DFT results

When a sheet of NbMoS4 (+2% biaxial strain in its plane) is calculated with r2SCAN+rVV10, the workfunction is 6.24 eV.

We ran GGA-PBEsol on LiZrCoPb (P4222) and found that its magnetic moment per atom is 0.12 Bohr magnetons per atom.